When NbW2RuC4 [Cmm2] is calculated with DFT (LDA), the volume per atom is 10 Å³ per atom.
We ran PET-OMat-S (machine-learned potential) on tetragonal Rh2PtAl [P4/mmm] and found that its volume per atom is 14 Å³ per atom.
When NbPO5 [P4/nmm] (+1.6% biaxial strain in the (100) plane) is calculated with HSE06+BSE, the binding energy E_b of the lowest-energy direct exciton is 1.268 eV, the E_opt (first bright exciton) is 4.543 eV and the n at 589 nm including e–h interaction is 2.007.
We ran DFT-r2SCAN on monoclinic LaHS2 [P21/m] (uniaxially strained by -3% along [100]) (remark: without LO-TO splitting) and found that its ω_max(Γ) is 2676 cm^-1.